First-principles data

DFT-r2SCAN gives KCuS (#62) a formation enthalpy of -0.87 eV/atom. DFT-r2SCAN predicts that SnF3 (I4/mmm) has a formation enthalpy of -2.48 eV/atom. vdW-DF3-opt2 gives InOCl (Pmmn) a formation enthalpy of -1.54 eV/atom. r²SCAN+rVV10 predicts that Ti2NbIn (#131) has a formation enthalpy of -0.13 eV/atom. DFT-r2SCAN predicts that ScCoGe (#189) has a formation enthalpy of -0.67 eV/atom. DFT-r2SCAN predicts that RaAuSi (P-6m2) has a formation enthalpy of -0.54 eV/atom. DFT-r2SCAN gives LaRuGeSi2 (I4mm) a formation enthalpy of -0.72 eV/atom. r²SCAN+rVV10 predicts that BiAl2S4 (#126) has a formation enthalpy of -1.03 eV/atom. DFT-r2SCAN gives K4Zn4BiP3 (Pmm2) a formation enthalpy of -0.50 eV/atom. r²SCAN+rVV10 gives Mo3C2 (#71) a formation enthalpy of -0.06 eV/atom. In experiments on Mo3C2 (phase not stated), the formation enthalpy is -64 kJ/mol. r²SCAN+U gives Li3NiMoO5 (#2) a formation enthalpy of -2.00 eV/atom. DFT-r2SCAN gives Rb3TlF6 (#14) a formation enthalpy of -2.65 eV/atom.